Q: What does r2SCAN+rVV10 give for a top Y atom (originally bonded to 5 O) carrying 3 Cl and 1 N2H4 (the surface has 3 H on its O atoms) on clean Y₂O₃(111) slab with the bixbyite structure (surface area of 1.94 nm² per cell) (remark: a state may be metastable)?
A: The QTAIM charge of the Y atom is 2.15 e, the total Bader charge on the ligands is -2.38 e, the outward movement of the Y atom is 0.15 Å, the shortest bond length between the Y atom and the surface is 2.07 Å and the number of remaining Y–surface bonds is 3.